First-principles data

DFT-HSE06 run on cubic Al₃InP₄ in P-43m, no. 215, Na substituting for Al, atomically ordered alloy, each species in equilibrium with its pure elemental phase (remark: not checked against measurements) finished: ΔEf(q = -2) with the Fermi energy at the VBM = 5.52 eV
r²SCAN with HSE06 band edges run on MgAl2O4 spinel in Fd-3m, interstitial Ti, in the growth that favours it most, with chemical potentials relative to the elements of -0.44 eV for Ti (remark: a lower state may be missing; an unsure finite-size correction; not checked against measurements) finished: ΔEf(q = +4) with the Fermi energy at the VBM = -10.63 eV, ΔEf(q = +3) with the Fermi energy at the VBM = -7.96 eV, defect formation enthalpy with the Fermi energy at midgap = 2.81 eV
r²SCAN+rVV10 with HSE06 band edges run on tetragonal ZnMgSe₂ in P-4m2, no. 115, Al substituting for Zn, ordered alloy, at the chemical-potential limit that minimizes the defect formation energy, μ_Al = -0.1 eV and μ_Zn = 0 eV referenced to the elements (remark: not checked against measurements) finished: ΔEf(q = +1) with the Fermi energy at the VBM = -1.89 eV, ΔEf(q = -1) with the Fermi energy at the VBM = 4.56 eV, defect formation enthalpy with the Fermi energy at midgap = -0.42 eV
r²SCAN with HSE06 band edges + a polaron self-interaction correction run on rhombohedral barium titanium oxide, Mg substituting for Ti, best-case growth conditions for incorporation, μ_Mg = -4.85 eV and μ_Ti = -8.9 eV with the elemental standard states as zero (remark: not checked against measurements) finished: ΔEf(q = -1) with the Fermi energy at the VBM = 3.00 eV
r²SCAN with HSE06 band edges + a polaron self-interaction correction run on Al7BN8 in Cm, K on Al's site, an ordered alloy, on the 4b site with 4 N neighbours at a mean 1.90 Å, in the growth that favours it most, with chemical potentials relative to the elements of 0 eV for K and -2.23 eV for Al (remark: a lower state may be missing; the host itself is unstable; the chemical potentials are unsure; not converged with the cell's size; not checked against measurements) finished: ΔEf(q = -1) with the Fermi energy at the VBM = 7.63 eV
r²SCAN+rVV10 with HSE06 band edges run on AlSb in F-43m, Se on Sb's site, in the growth that favours it most, with chemical potentials relative to the elements of -1.65 eV for Se and -0.48 eV for Sb (remark: not converged with the cell's size; not checked against measurements) finished: ΔEf(q = -1) with the Fermi energy at the VBM = 3.42 eV
r²SCAN+rVV10 with HSE06 band edges run on stibnite antimony(III) sulfide in Pnma, no. 62, Bi substituting for S, Wyckoff position 4c, coordinated by 3 Sb at an average distance of 2.75 Å, most favourable growth conditions, Δμ_Bi = -0.34 eV and Δμ_S = -0.53 eV relative to the elemental phases (remark: an unsure finite-size correction; not checked against measurements) finished: ΔEf(q = +7) with the Fermi energy at the VBM = -1.99 eV
r²SCAN with HSE06 band edges run on ferroelectric LN, Fe substituting for Li, best-case growth conditions for incorporation, μ_Fe = 0 eV and μ_Li = -2.33 eV with the elemental standard states as zero (remark: not checked against measurements) finished: ΔEf(q = -1) with the Fermi energy at the VBM = 5.29 eV, defect formation enthalpy with the Fermi energy at midgap = -1.77 eV